{"formula": "Ga5As4Sb", "sg": "R3m, rhombohedral", "case": "same cell size and shape as In5As4Sb", "xc": "PBEsol", "frequency of the lowest Γ-point optical mode (negative values denote imaginary frequencies) [1/cm]": 37.80}
{"formula": "InGaP2", "sg": "Cmmm, orthorhombic", "xc": "r2SCAN+D3(BJ)", "frequency of the lowest Γ-point optical mode (negative values denote imaginary frequencies) [1/cm]": 19.86, "average electronic part of the relative permittivity": 8.899, "zero-frequency electronic refractive index (directional average)": 2.983}
{"formula": "BaSrAuP", "sg": "F-43m, cubic", "xc": "LMBJ", "electron band mass [m_e]": 0.20}
{"formula": "MnSnS4", "sg": "P2/m, monoclinic", "xc": "MS-PBEl", "mean density of states in a window of roughly ±0.2 eV centred on E_F [states/eV per atom]": 0.052, "spin polarization near the Fermi level [%]": 24.36, "largest local spin magnetic moment μ_spin [μB]": 3.091}
{"formula": "Pt4Zn6LiAu", "sg": "I4/mmm", "xc": "PBEsol", "formation energy per atom [eV per atom]": -0.49}
{"formula": "Hf2N2O", "sg": "I4/mmm, tetragonal", "xc": "PBEsol on HSE06 bands with spin–orbit coupling", "electron mobility averaged over all directions at 300 K [cm2/V·s]": 182.0, "electron mobility (⊥ c, 300 K) [cm2/V·s]": 271.8, "μ_e,∥c (300 K) [cm2/V·s]": 2.456, "300 K hole mobility μ_p, avg. over crystal directions [cm2/V·s]": 74.85, "μ_h in the basal plane at 300 K [cm2/V·s]": 112.1, "c-axis μ_p at 300 K [cm2/V·s]": 0.388}
{"formula": "Zn4BiTeSBr", "sg": "I-4m2, tetragonal", "xc": "r2SCAN", "mean density of states in a window of roughly ±0.2 eV centred on E_F [states/eV per atom]": 0.223}
{"formula": "ZrTi2Pd3Si3", "sg": "P3m1, trigonal", "xc": "r2SCAN", "remark": "without LO-TO splitting", "ω_max(Γ) [1/cm]": 318}
{"formula": "Sn3TeSe5", "sg": "R3", "case": "+1.5% biaxial strain in the (0001) plane", "xc": "r2SCAN+rVV10", "ΔE vs. the undeformed cell [meV/atom]": 4.420, "half-trace of the in-plane stress tensor (compression negative) [GPa]": 1.676}
{"formula": "CaZrCl6", "sg": "Fm-3m, cubic", "xc": "DD-r2SCANH", "calculated min. direct gap [eV]": 6.592}
{"formula": "NaSbOCl4", "sg": "C2/m, monoclinic", "xc": "BEEF-vdW", "remark": "without LO-TO splitting", "ω_max(Γ) [1/cm]": 735}
{"formula": "BaS", "sg": "P63/mmc", "expt.": "BaS (Fm-3m): band gap = 4.0 eV", "xc": "PBEsol", "calculated energy gap [eV]": 1.80}
{"formula": "Ba2Mg2P2O", "sg": "I4/mmm, tetragonal", "xc": "MACE-MPA-0 (machine-learned potential)", "frequency of the lowest Γ-point optical mode (negative values denote imaginary frequencies) [1/cm]": 74.15}
{"formula": "ZrPt5Sb", "sg": "P4/mmm, tetragonal", "xc": "HSE06", "formation energy per atom [eV per atom]": -0.89}
{"formula": "CuAl2Se3I", "sg": "Cm, monoclinic", "case": "at a pressure of 2 GPa", "xc": "PBEsol", "remark": "doubtful", "ε_s": 8.9}
{"formula": "Rb2CaThO4", "sg": "P2/m, monoclinic", "case": "(010) biaxial strain, ε = +1.2%", "xc": "PBEsol", "calculated min. direct gap [eV]": 3.176}